First-principles data

We ran MACE-MPA-0 (machine-learned potential) on AuGe₂NiPd₂ [P6̄m2, #187] and found that its elastic constant C11 is 173.4 GPa, its elastic constant C12 is 178.6 GPa, its elastic constant C13 is 96.59 GPa, its elastic constant C33 is 151.7 GPa and its elastic constant C44 is 10.52 GPa. We ran PBE+D3(BJ) on ScSe₂TaTe₂ [P3m1, #156] and found that its energy of formation is -0.77 eV per atom. When face-centered cubic Pd is calculated with DFT (PBEsol), the elastic constant C44 is 91.61 GPa. In the lab, Pd (Fm-3m) shows a C44 of 71.37 GPa (single crystal, 293 K, ultrasonic). When WMoS3Se [P3m1] (-2.25% biaxial strain in the (0001) plane) is calculated with HSE06@PBE, the calculated band gap is 1.26 eV.